Computed values

[Sn(C3H2O4)(OH)3(H2O)]⁻(aq), distorted octahedral, singlet, ligand bound by 2 carboxyl O; ligand, in any protonation state: malonate by B3LYP-D4/C-PCM with no outer waters → maximum harmonic vibrational wavenumber 3806 cm⁻¹
antipolar orthorhombic (Pbca) HfO2 with Y on 12.5% of the cation sites, Ti on 6.25% of the cation sites and compensating vacancies on 3.12% of the O sites, stress-free, one quasi-random Hf26Y4Ti2O62 cell by r²SCAN (remark: not checked against measurements) → smallest pseudocubic lattice constant 5.044 Å, middle pseudocubic lattice parameter 5.110 Å, pseudocubic long-axis length 5.242 Å
hydroxylated α-Al2O3(0001) (15.3 bridging OH/nm²), band of the C-C stretch of CH3 bonded to C (mixed with the C-C stretch of CH2 bonded to C and Si; one mode per cell) at the reacting site after the step O-H* + Si(nPr)Cl3 → O-Si(nPr)Cl2* + HCl, 1.4 nm² cell by rev-vdW-DF2 (remark: the product may have lower forms) → average interatomic distance in the bonds that stretch 1.530 Å
aqueous oxidation of the Si-Ge bond of SiH2-Ge on an edge of a ten-atom cage cut from silicon and capped with H, as on a (100) face, with Si elsewhere (a cluster model of SiGe) by peracetic acid, 3 further explicit waters, etchant at 1 mol/L, one-step oxidation by ωB97M-V/C-PCM//B3LYP-D4 (remark: this method missed its lab check; a structure keeps a stray imaginary mode; ωB97M-V's barriers for Ge and SiGe are far above those from measured etch rates) → effective activation Gibbs energy at 25 °C (maximum rise above the lowest preceding minimum, reactants included) 134.2 kJ/mol, log10 of the pseudo-first-order Eyring rate constant per bond in s⁻¹ at 25 °C and 1 mol/L etchant -10.7
tetragonal ZrSiO4 (#141), nearest-neighbor V_O–H_i pair, charge 0, spin 1/2, about Cs symmetry by PBEsol on HSE06 geometries (remark: this charge is never the stable one) → total net spin on hydrogen atoms 0.14 electrons, total net spin on oxygen atoms 0.19 electrons, total net spin on silicon atoms 0.06 electrons, total net spin on zirconium atoms 0.61 electrons
dried amorphous SiO2, with strained, exposed Si and 1.4 free OH per nm², reaction O-H* + SiH3(NiPr2) → O-SiH3* + HNiPr2 (first ligand exchange), 1.45 nm² cell by transition-state theory on HSE06-D3(BJ)//r2SCAN+rVV10 with a ωB97M-V cluster correction (remark: r2SCAN+rVV10 missed its lab check on barriers; a more strongly bound state lies off this path; may bind too strongly, as part of the slab is held; one patch of a glass that a learned potential made; the gas binds more strongly elsewhere, from where a barrier would be higher) → base-10 logarithm of the forward reaction rate constant (s⁻¹) from the adsorbed complex at 100 °C 8.1, base-10 logarithm of the forward reaction rate constant (s⁻¹) from the adsorbed complex at 200 °C 8.9, base-10 logarithm of the forward reaction rate constant (s⁻¹) from the adsorbed complex at 300 °C 9.5, base-10 logarithm of the forward reaction rate constant (s⁻¹) from the adsorbed complex at 400 °C 9.9
H interstitial near the interface of pseudomorphic Al0.5Ga0.5N with GaN(0001), 2.6 Å into the Al0.5Ga0.5N from interface 2, the N face, (000-1), of GaN against Al0.5Ga0.5N, bonded to 1 Ga + 1 N at charge +1, bonded to 1 Al + 2 Ga at charge -1 by r²SCAN (remark: one site in one model; a metastable level in HSE06; the same calculation in HSE06 missed its lab check) → ε(0/-1) − E_VBM, GaN 1.27 eV
am-In2O3, O atom (bonded to 3 In; to 4 In without the defect; 3.47 Å from the defect) at interstitial H (charge +1; as a hydroxyl; nearest metals In at 2.6 Å, In at 2.7 Å, In at 3.1 Å, In at 3.3 Å and In at 3.4 Å) by HSE06 on r2SCAN geometries (remark: such values missed their lab check; a learned potential made the glass; includes a lasting rearrangement of the glass) → ¹⁷O quadrupole coupling constant (C_Q) 3.77 MHz
Ge(110) surface with each topmost Ge atom bonded to one H atom, etch step F2(g) → 2 F (together on the site's own Ge), with the surface's Ge-Ge and Ge-Ge parted, and Ge-Ge formed (the first reaction of F2 near the Ge-H end group's bond of (*Ge)(*GeH)2GeH), 1.36 nm² cell by r2SCAN+rVV10 → outward dipole moment of the cell with the products adsorbed, relative to the unreacted surface -0.54 e Å
Si2H6* → 2 SiH3* step on Mo(321) bearing an adlayer of 3.6 N(CH3)2/nm², 1.11 nm² cell by harmonic transition-state theory on optB88-vdW//rev-vdW-DF2 (remark: the same calculation in rev-vdW-DF2 missed its lab check on clean surfaces' barriers; the layer rearranges into a higher form than its reference, and a lower one may exist; getting through the layer probably has a higher barrier; only an estimate, as no saddle converged) → log10 of the reactive sticking probability at 300 °C, assuming no blocking by the layer -3.8
V (Im-3m), Cl migration by the interstitial mechanism, under 1 bar of Cl2, as if the solution stayed dilute and no compound formed by PBEsol + harmonic transition-state theory on rescaled r2SCAN geometries and vibrations (remark: not checked against measurements; run without spin, though r2SCAN would give the crystal moments) → log10 P (permeability in atoms/m/s, T = 100 °C) -2.2, log10 P (permeability in atoms/m/s, T = 400 °C) 6.5, log10 P (permeability in atoms/m/s, T = 800 °C) 10.7
cubic VC (#225), F bound to the C vacancy, F next to 6 V and 12 C, including the vacancy's formation, F taken from F2 gas, removed C referred to the pure element by PBEsol on rescaled r2SCAN geometries (remark: not checked against measurements; run without spin, though r2SCAN would give the crystal moments) → dissolution energy neglecting zero-point vibrations -2.84 eV, heat of solution with the ZPE correction calculated in r2SCAN -2.82 eV
amorphous In-Ga-Zn-O (In:Ga:Zn = 1:3:6), O atom (bonded to 2 Ga and 1 Zn; 3.59 Å from the defect) at an O vacancy (charge 0; the missing O was bonded to 1 Ga and 3 Zn; nearest metals Ga at 1.6 Å, Zn at 1.6 Å, Zn at 2.1 Å, Zn at 2.4 Å and Ga at 3.4 Å) by r²SCAN (remark: not checked against measurements; a learned potential made the glass; with the core hole its sign may differ) → O 1s binding energy shift without final-state effects, relative to the O average in the defect-free film -0.01 eV, O 1s BE shift (initial state only, same atom, defective minus pristine) -0.01 eV
amorphous Ga-Zn oxide (Ga:Zn = 2:1), O atom (bonded to 2 Ga and 1 Zn; 3.87 Å from the defect) at interstitial H (charge +1; as a hydroxyl; nearest metals Ga at 2.3 Å, Zn at 2.6 Å, Zn at 2.6 Å, Ga at 3.1 Å and Zn at 3.1 Å) by LAK on r2SCAN geometries (remark: such values missed their lab check; a learned potential made the glass) → ¹⁷O quadrupole coupling constant (C_Q) 4.87 MHz
(0001)-oriented β-Si3N4 with 6.0 NH2 and 6.0 NH surface species per nm², band of the symmetric C-H stretch of CH3 bonded to O (2 modes per cell) at the reacting site after the step N-H* + Si(nPr)(OMe)3 → N-Si(nPr)(OMe)2* + MeOH, 1.5 nm² cell by PBEsol (remark: not checked against measurements; the product may have lower forms) → integrated IR absorption intensity per cell, polarised along the surface normal 33 km/mol
perovskite CaTiO3 with 1 Ce for Ti in 8 formula units, stress-free, space group P1, pseudocubic axes a ≤ b ≤ c by LDA (remark: the same calculation in PBEsol on the r2SCAN+rVV10 structure missed its lab check) → electronic contribution to the permittivity along a 5.96, optical dielectric constant along the b axis 5.89, high-frequency dielectric constant along c 5.85
hexagonal Ti2AlN (#194), Na hopping between interstitial positions by r²SCAN → magnetic moment of Na in the lowest-energy state 0 μ_B, relaxation volume Ω_rel of the lowest-energy state 17.3 Å3, shortest Na-Al distance in the lowest-energy state 2.34 Å, shortest Na-Ti distance in the lowest-energy state 2.49 Å
monoclinic ZrO2 (P21/c), Cr on Zr's site, charge 0, spin 1, about C1 symmetry, nucleus: O with 1 Cr at 1.80 Å and 2 Zr at 2.15 to 2.20 Å, 1.8 Å from the atom with the most spin by r2SCAN on HSE06 geometries (remark: in a test radical the isotropic part was over 25% off the all-electron value) → ¹⁷O Fermi contact term 4.15 MHz, anisotropic ¹⁷O hyperfine coupling constant b (A∥ = a + 2b) -5.99 MHz
(B, Gd) co-doped layered hexagonal AlN with 8.33% B and 8.33% Gd on the cation sites, layers held flat, stress-free, one quasi-random Al40B4Gd4N48 cell by r2SCAN+rVV10 → ECN of Al 4.2, mean Al bond length 1.934 Å, ECN of B 3.0, mean B bond length 1.554 Å, ECN of Gd 4.4, mean Gd bond length 2.217 Å
amorphous In-Ga oxide (In:Ga = 3:1), In atom (bonded to 6 O; 3.60 Å from the defect) at interstitial H (charge +1; as a hydroxyl; nearest metals In at 2.6 Å, In at 2.6 Å, In at 2.6 Å, In at 2.8 Å and In at 3.2 Å) by HSE06 on r2SCAN geometries (remark: such values missed their lab check, which had only other elements; a learned potential made the glass; includes a lasting rearrangement of the glass) → ¹¹⁵In NQCC (C_Q) 251 MHz
amorphous In-Ga oxide (In:Ga = 1:2), H atom (neighbours In at 1.77 Å (which has 5 O); nearest O at 2.38 and 2.50 Å) at interstitial H (charge -1; as H on metal; nearest metals In at 1.8 Å, Ga at 2.3 Å, Ga at 2.5 Å, In at 3.0 Å and In at 3.1 Å) by r²SCAN (remark: such values missed their lab check, which had only other elements; a learned potential made the glass; usually not the lowest form at this charge) → C_Q (e²qQ/h) of ²H 0.056 MHz, asymmetry parameter η of the electric field gradient tensor 0.04
interstitial C at the coincidence interface of Al-terminated θ-CuAl2(001) with Ta-terminated WC-type TaN(0001), one solute atom per 1.08 nm², matched at 3:15 surface cells, rotated by 15°, TaN strained by 0.1% and -3.7% by r²SCAN (remark: not checked against measurements; an idealized interface, with no sites tried inside the TaN) → segregation energy for the energetically preferred site, interstitial solute in bulk CuAl2 as reference (negative = stable segregation) -0.51 eV
non-crystalline In-Zn oxide of metal composition In:Zn = 2:1, Zn atom (bonded to 5 O; 3.39 Å from the defect) at an O vacancy holding one H (charge +1; as H on metal; the missing O was bonded to 3 In; nearest metals In at 2.0 Å, In at 2.3 Å, In at 2.4 Å, In at 3.1 Å and In at 3.2 Å) by LAK on r2SCAN geometries (remark: such values missed their lab check; a learned potential made the glass; the structure isn't a minimum in HSE06) → ⁶⁷Zn NMR quadrupolar coupling parameter C_Q 21.7 MHz
a Si dangling bond (backed by three O) near the interface of SiO2 on Si0.5Ge0.5(001) strained to Si, 3.6 Å into the amorphous SiO2 from interface 2, total charge 0, reaction: Si-H + H2O → Si-OH + H2 by r2SCAN+rVV10 (remark: one path at one site in one model; an end point may not be fully relaxed; the products have a lower arrangement; not checked against measurements) → reverse activation energy 2.00 eV, reaction energy (negative = exothermic) -0.50 eV